First-principles data

W(110) (clean surface), surface W atom (bonded to 10 W, and to Sn of the adsorbate; level with the adsorbate-free surface's top heavy atom) beside intact adsorbed Sn(NMe2)4, adsorbed at a surface density of 0.88 × 10¹⁴ per cm² by RPBE ΔSCF on r2SCAN+rVV10 geometries (remark: its lab check passed, but had no case like this; at best metastable, as a reacted form is lower) -> binding energy of the W 4f7/2 photoemission line (zero at the Fermi level, calibrated using one measured line) 31.13 eV, ΔEB(W 4f7/2) relative to the substrate line -0.26 eV